Computed values

Crystal	Symmetry	Case	Theory	Remark	Result
borosilicate glass B-O scission by HF (aqueous, cluster model B(OH)2-OSi(OH)3)	-	1 M etchant, no further explicit water, associative path	ωB97M-V/SMD//B3LYP-D4	this method missed its lab check	product complex (PC) electronic energy relative to infinitely separated reactants -44.8 kJ mol⁻¹
the transition state of the gas-phase protolysis InH(CH3)2 + H2 → InH2(CH3) + CH4	-	singlet path	ωB97X-D3(BJ)	-	distance between the H and C atoms of the bond being made 1.52 Å; Mayer bond order of the forming H-C bond 0.34
gaseous PS	-	name: phosphorus monosulfide	binary-encounter-Bethe (BEB) theory on G0W0 levels//ωB97X-D3(BJ)	this method missed its lab check	σ_max (total electron-impact ionization) 7.70 Å²
hydroxylated m-HfO2(-111) surface (OH coverage: 2.3 nm⁻² terminal, 2.3 nm⁻² bridging)	-	band of the skeletal bend at CH bonded to two C (mixed with the C-C stretch of CH bonded to two C; C-N stretch of NH bonded to C and Hf; the highest in wavenumber of 3 such; one mode per cell) at the reacting site after the step OH* + aniline → NHPh* + H2O, lateral cell size 1.3 nm²	rev-vdW-DF2	not checked against measurements; the product may have lower forms	IR intensity per cell with the field normal to the surface 1.9 km/mol
the reaction HCOOH* → CHOH* + O* on Ru(10-15) precovered with 1.2 dmbd per nm²	-	1.69 nm² cell, dmbd: 2,3-dimethylbutadiene	harmonic transition-state theory on RPBE//rev-vdW-DF2	an adsorbed state may be short-lived	log10(k_f/s⁻¹) at 200 °C 5.6; log10(k_f/s⁻¹) at 300 °C 6.9; log10(k_f/s⁻¹) at 400 °C 7.8
pre-reaction complex of the gas-phase oxidative addition Ru(CH2CHCHCH2)(CO)2 + HBr → RuH(CH2CHCHCH2)Br(CO)2	-	S = 0	PBE0-D3(BJ)//ωB97X-D3(BJ)	not checked against measurements	enthalpy minus the summed enthalpies of the isolated reactants, all at 298 K -49.6 kJ mol⁻¹
pre-reactive complex of the abstraction MoO2Cl2 + GeH3 → MoO2Cl + GeH3Cl in the gas phase	-	doublet state	PBE0-D3(BJ)//ωB97X-D3(BJ)	not checked against measurements	enthalpy minus the summed enthalpies of the isolated reactants, all at 298 K -24.0 kJ mol⁻¹
cubic indium phosphide	#216	S_P–Mg_In center, charge 0, atom: S with 1 Mg at 2.53 Å and 3 In at 2.62 Å, part of the defect	DFT-r2SCAN	-	QTAIM atomic charge of S in the ground state -1.03 e